At the r²SCAN+D4 level, Ge2Te3 in P-31m shows a layer exfoliation energy of 18.5 meV Å⁻². According to r²SCAN+rVV10, the HfFeP (210) surface in Pnma (spin polarization neglected) has an E_surf of 2.47 J m⁻². According to r²SCAN+rVV10, the AgCu₂PTe₄ (103) surface in I4̄2m (remark: perhaps lowered by a distortion) has an E_surf of 0.47 J m⁻². According to DFT (r2SCAN), Zr₆Zn₂₃Si in Fm3̄m has a modulus of rigidity of 67 GPa and a Young modulus of 168 GPa. At the DFT (r2SCAN) level, Zr₃₆Pb₁₂SiO₁₁ in P2/m (spin polarization neglected) shows a density ρ of 8.70 g/cm3, a cohesive energy of 5.76 eV/atom and a D(E_F) of 0.576 per eV per atom. According to DFT (r2SCAN), AgAuSc₂O₄ in P3̄m1 has a formation energy per atom of -2.46 eV/atom. At the DFT (r2SCAN) level, V16CSe15 in Fmm2 shows a formation energy per atom of -0.95 eV/atom. At the an optimally tuned hybrid level, P₄O₃S₆ in P2₁/m shows a calculated band gap of 5.43 eV. At the DFT (r2SCAN) level, Sr2ZnAl in Amm2 shows a net magnetization of 0.00 Bohr magnetons per atom. According to hybrid DFT (HSE06), SrO2 in I4/mmm has a calculated minimum direct band gap of 4.68 eV. At the DFT (r2SCAN) level, the (100) surface of Ga2AlAsTe3 in P1 shows an E_surf of 0.49 J m⁻². According to DFT (r2SCAN), Ba₂BiIrO₆ in R3̄ has a modulus of rigidity of 42 GPa and a Young modulus of 115 GPa.